First-principles data

When H<sub>2</sub>InO<sub>4</sub>Tl (10-17) (R-3m) is calculated with r2SCAN+rVV10, the γ<sub>surf</sub> is 0.8 J m⁻².
When the (01-11) surface of BiI2F (P-3m1) is calculated with r2SCAN+rVV10, the γ<sub>surf</sub> is 0.2 J m⁻².